{"formula": "InGaS2 (indium gallium sulfide)", "case": "two-dimensional (2D) nanosheet", "xc": "PBE+D3", "remark": "doubtful", "ionization energy [eV]": 6.2}
{"formula": "GaS (gallium sulfide)", "case": "two-dimensional (2D) nanosheet", "xc": "GGA-PBEsol", "ionization energy [eV]": 6.3}